DFT results

| Compound | Space group | Case | Functional | Remark | Result |
|---|---|---|---|---|---|
| monoclinic magnesium palladium arsenide (Mg$_2$Pd$_3$As$_2$) | C2/m, no. 12 | - | r2SCAN meta-GGA | - | density of states within about 0.2 eV of the Fermi level 0.362 states/eV per atom |
| cubic cesium potassium palladium hydride (CsKPdH$_6$) | F$\bar{4}$3m, no. 216 | - | PET-MAD-S 1.6 (machine-learned potential) | - | volume 17.9 Å³/atom |
| Nb | Im-3m | - | HSE06 hybrid DFT | - | density of states within about 0.4 eV of the Fermi level 1.160 states/eV per atom |
| (11$\bar{2}$0) rhombohedral Cd$_4$Se$_3$Te surface | R3m, no. 160 | d$_{slab}$ = 6.6 Å | HSE06 hybrid DFT | - | electron affinity 3.78 eV |
| hexagonal intermetallic Hf$_3$Cu$_2$Zn$_3$ | P$\bar{6}$2m, no. 189 | Cu$_{\mathrm{Zn}}^{×}$, 24-atom supercell | rev-vdW-DF2 | - | density of states within about 0.4 eV of the Fermi level 0.778 states/eV per atom |
| K3OBr | P4/mbm | (100) surface, 10.9 Å film | HISS | - | ionization energy 2.66 eV |
| Pd2Cu | I4/mmm | (001) surface, 11.0 Å film | PET-OMat-S (machine-learned potential) | - | surface energy 1.50 J/m2 |
| Pd3In | P63/mmc | neutral Pd vacancy, 24-atom cell, Pd-rich | rev-vdW-DF2 | doubtful: it includes the strain energy of another functional's geometry | formation energy 1.01 eV |
| NpOI | P4/nmm | - | LDA+U | - | net magnetic moment 1.33 μB/atom |
| rhombohedral Ti$_4$WC$_4$N | R$\bar{3}$m, no. 166 | O$_{\mathrm{N}}$, 1 of 4 replaced | r2SCAN meta-GGA | - | substitution energy -1.84 eV |
| tetragonal ytterbium nickel phosphide (YbNi$_4$P$_2$) | P4$_2$/mnm, no. 136 | V$_{\mathrm{Ni}}^{×}$, 28-atom supercell | HSE06 hybrid DFT | - | density of states within about 0.4 eV of the Fermi level 0.507 states/eV per atom |
| LaAu3 | P63/mmc | - | BEEF-vdW | - | density of states within about 0.4 eV of the Fermi level 0.374 states/eV per atom |
| CdSe | R3m | neutral Se vacancy (site 1 of 3), 24-atom cell, Se-rich | HSE06 hybrid DFT | doubtful: it includes the strain energy of another functional's geometry | formation energy 3.12 eV |
| Ti5Nb | Amm2 | - | DFT (PBEsol) | - | formation energy 0.05 eV/atom |
| tetragonal SrFe$_2$PAs | I4mm, no. 107 | Pb$_{\mathrm{As}}$, 1 of 5 replaced | DFT-LDA | doubtful: it includes the strain energy of another functional's geometry | substitution energy 2.41 eV |
| Mg3VRh4 | R-3m | (10-10) surface, 6.2 Å film | HISS | doubtful: it includes the strain energy of another functional's geometry | surface energy 2.10 J/m2 |